Simulation summary

Calculations on Ca/Si co-substituted wurtzite AlN with cation-site fractions of 8.33% Ca and 8.33% Si ((0001) film at -1% biaxial strain, one quasi-random Al40Ca4Si4N48 cell, single domain) with r²SCAN+rVV10 (remark: this method missed its lab check) yield a d33,eff of a clamped film along the film normal of 3.71 pm/V. Calculations on polar orthorhombic (Pca21) HfO2 ((111) film at +3% biaxial strain, single domain, axis 1 the long one and 3 along the polarization as counted from fluorite) with DFT (LDA) (remark: not checked against measurements) yield a d33,eff of a clamped film along the film normal of 0.24 pm/V. Calculations on polar orthorhombic (Pca21) Hf0.5Zr0.5O2 ((111) film at -3% biaxial strain, one quasi-random Hf16Zr16O64 cell, single domain, axis 1 the long one and 3 along the polarization as counted from fluorite) with DFT-r2SCAN (remark: not checked against measurements) yield a d33,eff of a clamped film along the film normal of -4.24 pm/V. With DFT-HSE06, we obtain for Si-substituted Pca2₁ ZrO2, 6.25% of cation sites (stress-free, one quasi-random Zr30Si2O64 cell, single domain, axis 1 the long one and 3 along the polarization as counted from fluorite) (remark: not checked against measurements; the polar phase is strongly distorted) an effective thin-film piezoelectric constant d33,f, clamped in plane, along c of -9.09 pm/V. With DFT (LDA), we obtain for polar orthorhombic (Pca21) Hf0.5Zr0.5O2 with Ti on 6.25% of the cation sites ((111) film at -3% biaxial strain, one quasi-random Hf15Zr15Ti2O64 cell, single domain, axis 1 the long one and 3 along the polarization as counted from fluorite) (remark: not checked against measurements) a d33,eff of a clamped film along the film normal of -2.98 pm/V. With DFT-r2SCAN, we obtain for wurtzite GaN with In on 33.3% of the cation sites ((0001) film at 0% biaxial strain, one quasi-random Ga32In16N48 cell, single domain) (remark: the same calculation in r2SCAN+rVV10 missed its lab check) a d33,eff of a clamped film along the film normal of 2.82 pm/V. Calculations on gadolinium-doped wurtzite AlN (8.33% of cation sites) ((0001) film at +3% biaxial strain, one quasi-random Al44Gd4N48 cell, single domain) with DFT (LDA) (remark: the same calculation in r2SCAN+rVV10 missed its lab check) yield a d33,eff of a clamped film along the film normal of 10.12 pm/V. With DFT-r2SCAN, we obtain for HfO2 (polar orthorhombic Pca2₁) doped with Gd on 6.25% of the cation sublattice and charge-balanced by vacancies on 1.56% of O sites ((111) film at -1% biaxial strain, one quasi-random Hf30Gd2O63 cell, single domain, axis 1 the long one and 3 along the polarization as counted from fluorite) (remark: not checked against measurements) a d33,eff of a clamped film along the film normal of -2.83 pm/V.